{"formula": "Zr6C2O", "sg": "Pnnm, No. 58", "case": "(102)-oriented surface", "xc": "r2SCAN meta-GGA", "work function φ [eV]": 3.2}
{"formula": "TaPd6Ag", "sg": "P4/mmm", "case": "(112) surface", "xc": "r2SCAN meta-GGA", "work function φ [eV]": 4.9}
{"formula": "Y5CuTe4", "sg": "I4/m", "case": "(110) surface", "xc": "r²SCAN+rVV10", "work function φ [eV]": 3.4}
{"formula": "Sc2Hf3N4", "sg": "C2/m, No. 12", "case": "(20-3)-oriented surface", "xc": "r2SCAN meta-GGA", "work function φ [eV]": 2.7}
{"formula": "TcFe8", "sg": "Fmmm, No. 69", "case": "(119)-oriented surface", "xc": "r2SCAN meta-GGA", "work function φ [eV]": 4.9}
{"formula": "CuPtAsSe2", "sg": "Cmc21", "case": "(010) surface", "xc": "r2SCAN meta-GGA", "work function φ [eV]": 4.6}
{"formula": "Y4TiN5", "sg": "I4, No. 79", "case": "(130)-oriented surface", "xc": "r2SCAN meta-GGA", "work function φ [eV]": 1.9}
{"formula": "Sc4Te4Se", "sg": "C2/m, No. 12", "case": "(001)-oriented surface", "xc": "r²SCAN+rVV10", "work function φ [eV]": 4.4}
{"formula": "ZrTa2N", "sg": "P4/nmm, No. 129", "case": "(001)-oriented surface", "xc": "r2SCAN meta-GGA", "work function φ [eV]": 2.0}
{"formula": "BiAuTe", "sg": "C2/m, No. 12", "case": "(101)-oriented surface", "xc": "r²SCAN+rVV10", "work function φ [eV]": 4.7}
{"formula": "Sr2AgGe3", "sg": "Fmmm, No. 69", "case": "(111)-oriented surface", "xc": "r2SCAN meta-GGA", "work function φ [eV]": 3.2}
{"formula": "TiTa3Nb2", "sg": "Cmmm, No. 65", "case": "(131)-oriented surface", "xc": "r2SCAN meta-GGA", "work function φ [eV]": 4.7}